When a 5-atom nickel nucleus on the clean TaC(100) surface (energetically best mounded or standing shape) is calculated with r2SCAN+rVV10, the minimum Ni–Ni distance within the cluster is 2.35 angstrom, the nearest-neighbour distance to surface C is 1.83 angstrom, the Bader net charge on the supported cluster (positive = electron-deficient) is -0.45 e, the cluster-projected net spin moment, Hirshfeld scheme is 1.3 Bohr magnetons and the adhesion energy relative to the free cluster frozen in its supported geometry (positive = bound) is 10.49 eV. When a 5-atom Ni cluster on hydroxylated monoclinic HfO2(-111), with 2.3 terminal OH and 2.3 bridging OH per nm² (lowest flat-lying form) is calculated with r2SCAN+rVV10, the minimum Ni–Ni distance within the cluster is 2.23 angstrom, the nearest-neighbour distance to surface O is 1.89 angstrom, the Bader net charge on the supported cluster (positive = electron-deficient) is 0.45 e, the cluster-projected net spin moment, Hirshfeld scheme is 4.1 Bohr magnetons and the adhesion energy relative to the free cluster frozen in its supported geometry (positive = bound) is 5.94 eV.